Calculated properties

formula	theory	remark	result
oxygen vacancy (V_O) in amorphous InGaZnO4 quenched at 270 K/ps	DD-PBE0 + transition-state theory with r2SCAN prefactors	a learned potential made the glass; not checked against measurements	SD over samples of the activation energy for defect diffusion (charge +2, 100–400 °C) 0.31 eV
interstitial H in amorphous In-Ga-Zn oxide (In:Ga:Zn = 2:1:3)	DD-PBE0 + transition-state theory with r2SCAN prefactors	a learned potential made the glass; the activation energy is too high, to judge by measurements	SD over samples of the activation energy for defect diffusion (charge +1, 100–400 °C) 0.13 eV
V_O defect in amorphous In-Ga-Zn oxide, In/Ga/Zn = 1/4/1	HSE06 (relaxed in HSE06) + transition-state theory with r2SCAN prefactors	a learned potential made the glass; not checked against measurements	SD over samples of the activation energy for defect diffusion (charge +2, 100–400 °C) 0.37 eV